Computed values

Compound	Symmetry	System	Theory	Lattice parameter a [Å]	c-axis lattice parameter [Å]	Mean distance between the dopant and its 6 nearest neighbours [Å]	ΔV/V (per-atom volumes) [%]
TaNbP2	P-6m2	Mo substituting for Ta, 1 in 9	GGA-PBEsol	3.283	6.619	2.491	-0.462